First-principles data

formula  functional  refractive index at 589 nm (across c)  refractive index at 589 nm (along c)
anti-Ruddlesden-Popper Ba4Sb2O  r2SCAN+rVV10 shifted to the HSE06 gap  3.29  3.68